First-principles data

(001)-oriented BaAgF5 surface [P-1], 7.6 Å thick film
functional: r²SCAN
E_vac − E_CBM: 6.8 eV

(001)-oriented Bi2SO6 surface [C2/c], 7.8 Å thick film
functional: r²SCAN
E_vac − E_CBM: 2.5 eV

(001)-oriented NaO2Cl surface [C2/c], 11.4 Å thick film
functional: GGA-PBEsol
E_vac − E_CBM: 2.5 eV

(100)-oriented ordered InCl0.6I0.4 surface [C2/m], 12.7 Å thick film
functional: HSE
E_vac − E_CBM: 3.0 eV

SiP [R3m], sheet, 2 layers
functional: PBEsol+D3(BJ)
E_vac − E_CBM: 4.6 eV

(110)-oriented Ca2AuBi surface [Fm-3m], 5.3 Å thick film
functional: HSE12
E_vac − E_CBM: 2.8 eV

(010)-oriented ZnBi2O4 surface [C2/m], 8.5 Å thick film
functional: HSE
E_vac − E_CBM: 2.7 eV

(110)-oriented cadmium(II) oxide surface [I4/m], 12.8 Å thick film
functional: PBEsol+D3(BJ)
E_vac − E_CBM: 5.1 eV

(001)-oriented ordered Mg0.5Zn0.5SiO3 surface [C2/c], 5.0 Å thick film
functional: r2SCAN+D3(BJ)
E_vac − E_CBM: 2.6 eV

(010)-oriented Ge5Si surface [P2_1/m], 8.0-Å-thick slab passivated with hydrogen
functional: r2SCAN+SOC
E_vac − E_CBM: 3.1 eV

(100)-oriented Ga4Al2AsSb5 surface [C2], 12.8 Å thick film
functional: DFT-LDA
E_vac − E_CBM: 4.3 eV

YAgSnTe3 [P21/m], (001) surface, 9.4 Å film
functional: vdW-DF2
E_vac − E_CBM: 4.4 eV

bismuth selenobromide, neutral V_Br in a sheet, supercell size: 36 atoms
functional: r²SCAN
remark: doubtful
E_vac − E_CBM: 4.9 eV

HfTeSe4, sheet
functional: r2SCAN+rVV10
E_vac − E_CBM: 4.6 eV

(110)-oriented LaBiO2Se surface [P2_1/m], 10.3 Å thick film
functional: HSE12s
E_vac − E_CBM: 2.8 eV

GaAl2N3 [I-4m2], (100) surface, 4.7 Å film
functional: r²SCAN
E_vac − E_CBM: 3.6 eV

(11-20)-oriented RbIrTe2 surface [R-3m], 10.3 Å thick film
functional: SCAN
E_vac − E_CBM: 3.1 eV

lead(IV) oxide, (010) slab, with a thickness of about 15 Å
functional: GGA-PBEsol
E_vac − E_CBM: 7.2 eV

(001)-oriented trirutile-type nickel tantalate surface, 18.0 Å thick film
functional: r²SCAN
E_vac − E_CBM: 5.2 eV

CdInPSe, (11-20) slab, about 8 Å thick, orientation given in the ordered crystal's axes, with antimony in place of the outermost phosphorus
functional: GGA-PBEsol
E_vac − E_CBM: 3.9 eV

ordered GaP0.5As0.5, (110) slab, ~10 Å thick, outermost As replaced by N
functional: DFT-LDA
remark: doubtful: the cells may differ in a second way, such as a distortion that only some of them made, so their differences needn't come from the stated change
E_vac − E_CBM: 4.8 eV

(11-20)-oriented CaHgI2 surface [R-3m], 6.6 Å thick film
functional: HSEsol
E_vac − E_CBM: 2.2 eV

(110)-oriented fergusonite lutetium niobate surface, 4.7 Å thick film
functional: r²SCAN
E_vac − E_CBM: 2.4 eV

matlockite-type PbFI, two-dimensional (2D) nanosheet, layer number N = 1
functional: vdW-DF-cx
E_vac − E_CBM: 4.4 eV

(11-20)-oriented Cs2K2HgSb2 surface [R-3m], 15.2 Å thick film
functional: r²SCAN
E_vac − E_CBM: 2.0 eV

(100)-oriented indium tantalate surface [Cmmm], 10.1 Å thick film
functional: HSE
E_vac − E_CBM: 6.1 eV

(11-20)-oriented KMgSbCl6 surface [P312], 6.7 Å thick film
functional: GGA-PBEsol
E_vac − E_CBM: 3.6 eV

ZnPSeS2 [C2/m], two-dimensional (2D) nanosheet, layer number N = 1
functional: rVV10
E_vac − E_CBM: 4.3 eV

BaCdBiF, (100) slab, about 9 Å thick, orientation given in the ordered crystal's axes, with phosphorus in place of the outermost bismuth
functional: AM05
E_vac − E_CBM: 1.4 eV

(010)-oriented Cs2Cd2OSe2 surface [C2/m], 8.7 Å thick film
functional: HSE
E_vac − E_CBM: 2.4 eV

Cd2SeTe [Pmc21], (010) surface, 7.7 Å film
functional: HSE12s+SOC
E_vac − E_CBM: 4.0 eV

GaAlP2 [R-3m], (11-20) surface, 9.6 Å film
functional: HSE
E_vac − E_CBM: 4.1 eV